Q: What does transition-state theory on ωB97M-V//r²SCAN+rVV10 give for tricarbonyl(cycloheptatriene)molybdenum adsorbed on amorphous TiO2 with 4.1 OH per nm² (1.46 nm² cell) (remark: not checked against measurements; one patch of a glass that a learned potential made)?
A: The Arrhenius activation energy of molecular desorption at 250 °C is 0.98 eV, the common logarithm of k_des in s⁻¹ for the molecularly adsorbed species leaving intact at 150 °C is 6.7, the common logarithm of k_des in s⁻¹ for the molecularly adsorbed species leaving intact at 250 °C is 8.9, the common logarithm of k_des in s⁻¹ for the molecularly adsorbed species leaving intact at 350 °C is 10.4 and the common logarithm of k_des in s⁻¹ for the molecularly adsorbed species leaving intact at 450 °C is 11.5.

Q: What does transition-state theory on rev-vdW-DF2//r²SCAN+rVV10 give for (cyclopentadienyl)tris(dimethylamido)hafnium adsorbed on a full inhibitor layer of benzenethiol (bound by PhSH + NH2* → C6H5S* + NH3; 3.4 per nm²), less one molecule per cell, on amorphous Si3N4 with 4.3×10¹⁴ cm⁻² NH2 and 4.3×10¹⁴ cm⁻² NH (1.16 nm² supercell) (remark: not checked against measurements; one patch of a glass that a learned potential made; the slab has a lower form; with estimated vibrations)?
A: The Arrhenius activation energy of molecular desorption at 250 °C is 0.67 eV, the common logarithm of k_des in s⁻¹ for the molecularly adsorbed species leaving intact at 150 °C is 11.1 and the common logarithm of k_des in s⁻¹ for the molecularly adsorbed species leaving intact at 250 °C is 12.7.

Task: estimate the transition-state theory on rev-vdW-DF2//r²SCAN+rVV10 result for MoCl5 adsorbed on a full inhibitor layer of methanesulfonic acid (bound by MeSO3H → CH3SO3* + ½ H2; 5.9 per nm²) on pristine Mo(110) (1.54 nm² supercell) (remark: not checked against measurements; each molecule is taken to wait as the bound ion; the adsorbed precursor is ionized, so this holds only at about one per cell; with estimated vibrations).
Answer: Arrhenius activation energy of molecular desorption at 400 °C 1.04 eV, common logarithm of k_des in s⁻¹ for the molecularly adsorbed species leaving intact at 250 °C 6.8, common logarithm of k_des in s⁻¹ for the molecularly adsorbed species leaving intact at 400 °C 9.1 and common logarithm of k_des in s⁻¹ for the molecularly adsorbed species leaving intact at 550 °C 10.5

Q: What does transition-state theory on r²SCAN+rVV10 give for bis(tert-butylimido)bis(dimethylamido)molybdenum adsorbed on Cu2O(100) surface bearing 5.6 bridging OH groups per nm², representing the native oxide of copper (1.43 nm² supercell) (remark: not checked against measurements)?
A: The Arrhenius activation energy of molecular desorption at 250 °C is 1.25 eV, the log10 of the pre-exponential factor for molecular desorption in s⁻¹ at 250 °C is 20.9, the common logarithm of k_des in s⁻¹ for the molecularly adsorbed species leaving intact at 150 °C is 5.9, the common logarithm of k_des in s⁻¹ for the molecularly adsorbed species leaving intact at 250 °C is 8.8, the common logarithm of k_des in s⁻¹ for the molecularly adsorbed species leaving intact at 350 °C is 10.7 and the common logarithm of k_des in s⁻¹ for the molecularly adsorbed species leaving intact at 450 °C is 12.1.

Task: estimate the transition-state theory on optB88-vdW//r²SCAN+rVV10 result for bis(ethylbenzene)molybdenum adsorbed on a full inhibitor layer of butanal (bound by butanal → C4H7O* + ½ H2; 4.0 per nm²), less one molecule per cell, on pristine W(110) (1.48 nm² supercell) (remark: not checked against measurements; with estimated vibrations).
Answer: Arrhenius activation energy of molecular desorption at 250 °C 1.13 eV, common logarithm of k_des in s⁻¹ for the molecularly adsorbed species leaving intact at 150 °C 4.9, common logarithm of k_des in s⁻¹ for the molecularly adsorbed species leaving intact at 250 °C 7.5 and common logarithm of k_des in s⁻¹ for the molecularly adsorbed species leaving intact at 350 °C 9.3

Task: estimate the transition-state theory on r²SCAN+rVV10 result for bis(acetylacetonato)dicarbonylruthenium adsorbed on a full inhibitor layer of aniline (bound by aniline → C6H6N* + ½ H2; 1.9 per nm²), less one molecule per cell, on pristine Ru(0001) (1.57 nm² supercell) (remark: not checked against measurements; with estimated vibrations).
Answer: Arrhenius activation energy of molecular desorption at 250 °C 3.25 eV, log10 of the pre-exponential factor for molecular desorption in s⁻¹ at 250 °C 20.4, common logarithm of k_des in s⁻¹ for the molecularly adsorbed species leaving intact at 150 °C -18.4, common logarithm of k_des in s⁻¹ for the molecularly adsorbed species leaving intact at 250 °C -10.9 and common logarithm of k_des in s⁻¹ for the molecularly adsorbed species leaving intact at 350 °C -5.9

Task: estimate the transition-state theory on optB88-vdW//r²SCAN+rVV10 result for H2O adsorbed on a full inhibitor layer of aniline (bound by aniline → C6H6N* + ½ H2; 4.5 per nm²) on TiN (100), bare (1.78 nm² supercell) (remark: r2SCAN+rVV10 missed its lab check on layers' densities and losses).
Answer: Arrhenius activation energy of molecular desorption at 250 °C 1.08 eV, common logarithm of k_des in s⁻¹ for the molecularly adsorbed species leaving intact at 150 °C 4.1, common logarithm of k_des in s⁻¹ for the molecularly adsorbed species leaving intact at 250 °C 6.6, common logarithm of k_des in s⁻¹ for the molecularly adsorbed species leaving intact at 350 °C 8.2 and common logarithm of k_des in s⁻¹ for the molecularly adsorbed species leaving intact at 450 °C 9.4

Task: estimate the transition-state theory on r²SCAN+rVV10 result for bis(ethylcyclopentadienyl)ruthenium adsorbed on a full inhibitor layer of aniline (bound by aniline → C6H6N* + ½ H2; 5.4 per nm²), less one molecule per cell, on pristine Cu(111) (1.48 nm² supercell) (remark: not checked against measurements; with estimated vibrations).
Answer: Arrhenius activation energy of molecular desorption at 250 °C 0.56 eV, log10 of the pre-exponential factor for molecular desorption in s⁻¹ at 250 °C 18.2, common logarithm of k_des in s⁻¹ for the molecularly adsorbed species leaving intact at 150 °C 11.5 and common logarithm of k_des in s⁻¹ for the molecularly adsorbed species leaving intact at 250 °C 12.8

Task: estimate the transition-state theory on optB88-vdW//r²SCAN+rVV10 result for HfCl4 adsorbed on a full inhibitor layer of acetic acid (bound by AcOH + OH* → C2H3O2* + H2O; 3.4 per nm²), less one molecule per cell, on amorphous WO3 with 4.1 × 10¹⁴ OH/cm² (model of W native oxide) (1.46 nm² supercell) (remark: not checked against measurements; a structure isn't fully relaxed; one patch of a glass that a learned potential made; with estimated vibrations).
Answer: Arrhenius activation energy of molecular desorption at 250 °C 1.34 eV, common logarithm of k_des in s⁻¹ for the molecularly adsorbed species leaving intact at 150 °C 1.1, common logarithm of k_des in s⁻¹ for the molecularly adsorbed species leaving intact at 250 °C 4.1 and common logarithm of k_des in s⁻¹ for the molecularly adsorbed species leaving intact at 350 °C 6.2

Task: estimate the transition-state theory on ωB97M-V//r²SCAN+rVV10 result for trimethylaluminium adsorbed on a full inhibitor layer of (dimethylamino)trimethylsilane (bound by SiMe3(NMe2) + H* → SiC3H9* + C2H7N; 2.8 per nm²), less one molecule per cell, on a-SiO2 (4.1 OH/nm²) (1.45 nm² supercell) (remark: not checked against measurements; one patch of a glass that a learned potential made; the slab has a lower form; with estimated vibrations).
Answer: Arrhenius activation energy of molecular desorption at 250 °C 0.92 eV, common logarithm of k_des in s⁻¹ for the molecularly adsorbed species leaving intact at 150 °C 8.2, common logarithm of k_des in s⁻¹ for the molecularly adsorbed species leaving intact at 250 °C 10.3 and common logarithm of k_des in s⁻¹ for the molecularly adsorbed species leaving intact at 350 °C 11.7

Task: estimate the transition-state theory on ωB97M-V//r²SCAN+rVV10 result for Mo(CO)6 adsorbed on a full inhibitor layer of butylamine (bound by BuNH2 + OH* → C4H10N* + H2O; 3.6 per nm²) on amorphous Al2O3 with 7.2 OH per nm² (1.11 nm² cell) (remark: not checked against measurements; one patch of a glass that a learned potential made; the slab has a lower form; with estimated vibrations).
Answer: Arrhenius activation energy of molecular desorption at 250 °C 0.51 eV, common logarithm of k_des in s⁻¹ for the molecularly adsorbed species leaving intact at 150 °C 10.3, common logarithm of k_des in s⁻¹ for the molecularly adsorbed species leaving intact at 250 °C 11.5 and common logarithm of k_des in s⁻¹ for the molecularly adsorbed species leaving intact at 350 °C 12.3

Q: What does transition-state theory on HSE06-D3(BJ)//r²SCAN+rVV10 give for MoCl5 adsorbed on a-MoO3 with 4.1 OH/nm² (Mo native oxide model) (1.46 nm² supercell) (remark: not checked against measurements; one patch of a glass that a learned potential made)?
A: The Arrhenius activation energy of molecular desorption at 250 °C is 0.85 eV, the common logarithm of k_des in s⁻¹ for the molecularly adsorbed species leaving intact at 150 °C is 7.3, the common logarithm of k_des in s⁻¹ for the molecularly adsorbed species leaving intact at 250 °C is 9.3, the common logarithm of k_des in s⁻¹ for the molecularly adsorbed species leaving intact at 350 °C is 10.6 and the common logarithm of k_des in s⁻¹ for the molecularly adsorbed species leaving intact at 450 °C is 11.5.

Task: estimate the transition-state theory on optB88-vdW//r²SCAN+rVV10 result for HfCl4 adsorbed on a full inhibitor layer of acetic acid (bound by AcOH + OH* → C2H3O2* + H2O; 3.8 per nm²) on amorphous RuO2 film on Ru(0001) bearing 3.8 OH/nm² (model of the native oxide on Ru) (1.57 nm² supercell) (remark: not checked against measurements; its electronic state is in doubt; one patch of a glass that a learned potential made; with estimated vibrations).
Answer: Arrhenius activation energy of molecular desorption at 250 °C 1.79 eV, common logarithm of k_des in s⁻¹ for the molecularly adsorbed species leaving intact at 150 °C -2.6, common logarithm of k_des in s⁻¹ for the molecularly adsorbed species leaving intact at 250 °C 1.5 and common logarithm of k_des in s⁻¹ for the molecularly adsorbed species leaving intact at 350 °C 4.2

Task: estimate the transition-state theory on r²SCAN+rVV10 result for tetrakis(dimethylamido)hafnium adsorbed on a full inhibitor layer of 3-hexyne (bound by hexyne → C6H9* + ½ H2; 3.0 per nm²), less one molecule per cell, on bare Pt(111) (1.67 nm² cell) (remark: not checked against measurements; with estimated vibrations).
Answer: Arrhenius activation energy of molecular desorption at 250 °C 1.03 eV, log10 of the pre-exponential factor for molecular desorption in s⁻¹ at 250 °C 19.1, common logarithm of k_des in s⁻¹ for the molecularly adsorbed species leaving intact at 150 °C 6.8, common logarithm of k_des in s⁻¹ for the molecularly adsorbed species leaving intact at 250 °C 9.2 and common logarithm of k_des in s⁻¹ for the molecularly adsorbed species leaving intact at 350 °C 10.7

Task: estimate the transition-state theory on optB88-vdW//r²SCAN+rVV10 result for dichlorobis(cyclopentadienyl)hafnium adsorbed on a full inhibitor layer of acetylacetone (enol) (bound by Hacac + OH* → C5H7O2* + H2O; 3.3 per nm²) on a-HfO2 (6.7 OH/nm²) (1.19 nm² supercell) (remark: not checked against measurements; one patch of a glass that a learned potential made; with estimated vibrations).
Answer: Arrhenius activation energy of molecular desorption at 250 °C 0.82 eV, common logarithm of k_des in s⁻¹ for the molecularly adsorbed species leaving intact at 150 °C 7.8, common logarithm of k_des in s⁻¹ for the molecularly adsorbed species leaving intact at 250 °C 9.7 and common logarithm of k_des in s⁻¹ for the molecularly adsorbed species leaving intact at 350 °C 11.0